With DFT-r2SCAN, we obtain for Zr6Ir7Al16 (Fm-3m, No. 225) a mean phonon frequency (Zr) of 150 cm-1, a mean phonon frequency (Ir) of 120 cm-1 and a mean phonon frequency (Al) of 298 cm-1.
Calculations on ZrVSi (P4/nmm, No. 129) with DFT-r2SCAN yield a rms displacement at 298 K (Zr, c) of 0.058 Å, a rms displacement at 298 K (Zr, perpendicular to c) of 0.060 Å, a rms displacement at 298 K (V, c) of 0.055 Å, a rms displacement at 298 K (V, perpendicular to c) of 0.069 Å, a rms displacement at 298 K (Si, c) of 0.066 Å and a rms displacement at 298 K (Si, perpendicular to c) of 0.066 Å.
With HSE06 with spin–orbit coupling, we obtain for electrons in C6H10CdCl4N2 (P21/c, No. 14) a Seebeck coefficient at 900 K (doping 1e+18 per cm³) of -628 μV/K, a Seebeck coefficient at 900 K (doping 1e+19 per cm³) of -430 μV/K, a Seebeck coefficient at 900 K (doping 1e+20 per cm³) of -234 μV/K and a Seebeck coefficient at 900 K (doping 1e+21 per cm³) of -54 μV/K.
Calculations on holes in LaGaF6 (Fm-3m, No. 225) with r2SCAN with spin–orbit coupling (remark: The holes are so heavy that they may hop rather than move in bands, which the calculation assumes) yield a Seebeck coefficient at 900 K (doping 1e+18 per cm³) of 933 μV/K, a Seebeck coefficient at 900 K (doping 1e+19 per cm³) of 735 μV/K, a Seebeck coefficient at 900 K (doping 1e+20 per cm³) of 536 μV/K and a Seebeck coefficient at 900 K (doping 1e+21 per cm³) of 338 μV/K.
Calculations on Cu2CdGeTeS3 (Cm, No. 8) with HSE06 with spin–orbit coupling yield a undoped Seebeck coefficient (600 K) of -603 μV/K and a undoped Seebeck coefficient (900 K) of -395 μV/K.
With r2SCAN+rVV10, we obtain for Cd2SnAs4 (Pnma, No. 62) (temperature: 300 K) a lattice thermal conductivity within one 100 nm grain (a) of 1.0 W/(m K), a lattice thermal conductivity within one 100 nm grain (b) of 1.8 W/(m K) and a lattice thermal conductivity within one 100 nm grain (c) of 1.3 W/(m K).
Calculations on LaTeCl (P4/nmm, No. 129) with r2SCAN with spin–orbit coupling (remark: The undoped crystal's own electrons and holes change the coefficient by 10 μV/K or more up to 10¹⁹ per cm³ at 900 K, and the second set's often at heavier doping and lower temperature too. Those values hang on the gap, and on giving electrons and holes the same relaxation time. r2SCAN usually makes a gap too narrow. HSE06 gives these bands a gap of 0.89 eV) yield a undoped conductivity over relaxation time (600 K) of 0.0045 ×10¹⁸ per Ω m s and a undoped conductivity over relaxation time (900 K) of 0.080 ×10¹⁸ per Ω m s.
With r2SCAN+rVV10, we obtain for CaYCuTe3 (P21/m, No. 11) (temperature: 300 K) a lattice thermal conductivity of 1.4 W/(m K), an isotopically pure lattice thermal conductivity of 1.4 W/(m K), a lattice thermal conductivity in 100 nm grains of 0.99 W/(m K), a lattice thermal diffusivity of 1.0 mm²/s, an isochoric heat capacity of 1.39 MJ/(m³ K) and a heat capacity weighted anharmonic linewidth percent of frequency of 4.4.
Calculations on electrons in LaPdBi (F-43m, No. 216) with HSE06 with spin–orbit coupling yield a highest power factor over relaxation time (300 K) of 22 ×10¹⁰ W/(m K² s), a highest power factor over relaxation time (600 K) of 52 ×10¹⁰ W/(m K² s) and a highest power factor over relaxation time (900 K) of 84 ×10¹⁰ W/(m K² s).
Calculations on Ca4ZnO5 (I4, No. 79) with DFT-r2SCAN yield a rms displacement along one axis at 298 K (Ca) of 0.072 Å, a rms displacement along one axis at 298 K (Zn) of 0.107 Å and a rms displacement along one axis at 298 K (O) of 0.084 Å.
With r2SCAN and r2SCAN+rVV10, we obtain for Cu(NH3)2Br (C2/c) a static dielectric constant of 5.9.
With HSE06 with spin–orbit coupling, we obtain for holes in Mg3HgO4 (Cmmm) a Seebeck coefficient at 300 K (doping 1e+18 per cm³) of 625 μV/K, a Seebeck coefficient at 300 K (doping 1e+19 per cm³) of 426 μV/K, a Seebeck coefficient at 300 K (doping 1e+20 per cm³) of 228 μV/K and a Seebeck coefficient at 300 K (doping 1e+21 per cm³) of 54 μV/K.